- 0.5 ML O(3-fold hollow)/Mo(110)-(2×1), C atom (in C9H17N2Zr; bonded to H, 2 C and Zr; one of 5 alike) of reacted ZrCp(NMe2)3 (split into C9H17N2Zr (on Mo and O) and C2H6N (on Mo)), coverage 0.89 per nm²: r2SCAN ΔSCF on r2SCAN+rVV10 geometries (remark: not checked against measurements; other products may be lower) core-level C 1s binding-energy shift (relative to C bonded to H, 2 C and Zr in gaseous ZrCp(NMe2)3, after adding the adsorbate-free surface's work function) 0.19 eV, initial-state part of the C 1s shift (relative to C bonded to H, 2 C and Zr in gaseous ZrCp(NMe2)3, after adding the adsorbate-free surface's work function) 1.75 eV, final-state (screening) part of the C 1s shift (relative to C bonded to H, 2 C and Zr in gaseous ZrCp(NMe2)3, after adding the adsorbate-free surface's work function) -1.56 eV
- amorphous form of InGaZnO₄, In atom (with a share of the trapped electrons; neighbours O at 2.15, 2.20, 2.35 and 2.37 Å; nearest metal Zn at 2.88 Å; 1.84 Å from the defect) at an O vacancy (charge 0; the missing O was bonded to 2 In and 1 Zn; nearest metals Zn at 1.7 Å, In at 1.8 Å, In at 2.2 Å, Zn at 2.7 Å and Zn at 3.1 Å): r2SCAN (remark: a learned potential made the glass) increase in s-electron count within the atomic sphere relative to the same atom without the defect 0.15
- the reaction Ta((CH3)3CN)(N(CH3)2)2(NH3)* → Ta((CH3)3CN)(N(CH3)2)(NH3)* + N(CH3)2* on N-terminated ε-TaN(10-11): r2SCAN+rVV10//rev-vdW-DF2 (remark: the same calculation in rev-vdW-DF2 missed its lab check; the barrier may be too low, as DFT didn't follow the whole path) E_a from the adsorbed reactant 0.68 eV
- reaction CH3C(CH2)C(CH3)CH3* → dmbd* + H* on Ru(10-15), dmbd: 2,3-dimethylbutadiene: harmonic transition-state theory on optB88-vdW//rev-vdW-DF2 (remark: the same calculation in rev-vdW-DF2 missed its lab check on barriers) log10 k_fwd (s⁻¹) at 200 °C 12.8, log10 k_fwd (s⁻¹) at 300 °C 12.8, log10 k_fwd (s⁻¹) at 400 °C 12.9, log10 of the reverse rate coefficient in s⁻¹ per surface site at 300 °C, for unit coverages of the reacting species 6.6
- CaCu₂Ge₂ in I4/mmm, tetragonal, r2SCAN structure: r2SCAN + spin-orbit coupling + Boltzmann transport with a constant mean free path (remark: not checked against measurements) orbital contribution to the transverse MR ratio (3-axis avg., B·λ = 100 T·nm) 0.61 %, orbital contribution to the transverse MR ratio (3-axis avg., B·λ = 1000 T·nm) 21 %, longitudinal orbital magnetoresistance Δρ/ρ at Bℓ = 100 T nm, averaged over three axes 0.20 %, longitudinal orbital magnetoresistance Δρ/ρ at Bℓ = 1000 T nm, averaged over three axes 8.1 %
- AlSb in F-43m, H on Sb's site, charge -2, H relaxed off the site, like an interstitial beside a vacancy: r2SCAN (remark: rough, as an atom is too loosely held to be harmonic) k_stretch(H–Al) for the Al closest to H among those adjacent to it or to its initial site 6.9 eV/Å², H–Al bond-stretching force constant k (2nd closest Al among the neighbours of H and of its original site) 1.8 eV/Å², k_stretch(H–Al) for the 3rd–4th closest Al to H among those adjacent to it or to its initial site 0.1 eV/Å², H–Sb bond-stretching force constant k (2 closest Sb among the neighbours of H and of its original site) 0.5 eV/Å²
- the gas-phase reaction ZrF3(OH) → ZrF2(OH) + F: a collision-limit estimate on PBE0-D3(BJ) (remark: not checked against measurements) upper-bound log10 k(p→∞) at 200 °C, with k in s⁻¹ -53.0, upper-bound log10 k(p→∞) at 300 °C, with k in s⁻¹ -40.8, upper-bound log10 k(p→∞) at 400 °C, with k in s⁻¹ -32.2
- gaseous TaOCl, name: chlorooxotantalum: ωB97M-V without VV10//ωB97X-D3(BJ) (remark: a ground state's spin is unsure; spin-contaminated; lacks the spin-orbit correction) μ 2.90 D
- fluorinated wurtzite ZnO (10-10) surface with an F coverage of 11.9 nm⁻², reaction Zn* + F* + H2O(g) → Zn(OH)* + HF(g) at a top Zn atom (originally bonded to 4 F and 1 O), 1.34 nm² cell: HSE06-D3(BJ)//r2SCAN+rVV10 (remark: not checked against measurements; the surface is metastable, as it has a lower form) energy of reaction for ligand uptake -0.02 eV
- C₆H₆(ads) on TiSi₂(111) (C54 phase, Si termination) with a precoverage of 17.6 Si/nm², 1.82 nm² cell: rev-vdW-DF2 (remark: this method missed its lab check on clean surfaces; the layer is metastable; the clean surface's cell may differ in width) change in adsorption energy relative to the clean surface (positive = weaker binding) 0.02 eV
- AlN(0001) with 0.75 ML NH₂ + 0.25 ML NH₃ on the surface Al atoms, reaction Hacac → C5H7O2* + H* (Hacac = acetylacetone (enol)), 1.00 nm² cell, gas at 10 Pa: transition-state theory on optB88-vdW//r2SCAN+rVV10 (remark: r2SCAN+rVV10 missed its lab check on sticking probabilities; from a constrained structure, not a true saddle; the polar slab has an unscreened field; with estimated vibrations) Arrhenius parameter E_a for the rate constant from the adsorbed state at 250 °C 0.63 eV, base-10 logarithm of the unimolecular rate constant from the adsorbed state in s⁻¹ at 250 °C 6.7, common logarithm of the rate coefficient for the reverse process (per second) at 250 °C 7.6, base-10 logarithm of the per-site forward rate in s⁻¹ at 250 °C, assuming no reverse reaction 0.1
- a free-standing (010) film of 8 cation layers cut from polar orthorhombic (Pca21) ZrO2, polar axis c, with 2 H2O taken up on each face per 27 Å² cell: r2SCAN+rVV10 (remark: not checked against measurements) polar displacement at the film center normalized to the bulk value (along the bulk polar direction) 105 %, magnitude of the in-plane cation–anion polar displacement at the film center 0.305 Å, absolute value of the out-of-plane polar displacement u_OOP (cations relative to anions, slab centre) 0.000 Å